Computed values

| Formula | Space group | System | Functional | Remark | Computed largest E$_g$ near the Fermi energy [eV] | Computed energy gap between occupied and unoccupied states [eV] |
|---|---|---|---|---|---|---|
| Na$_2$LaYSe$_4$ | P2/m, #10 | substitutional Sb impurity at the Se site (next to 1 La, 3 Na and 2 Y), 1 out of 16 | DD-r²SCANH | doubtful: the run may have ended in a false, metastable or unconverged electronic or spin state | 1.233 | 0.000 |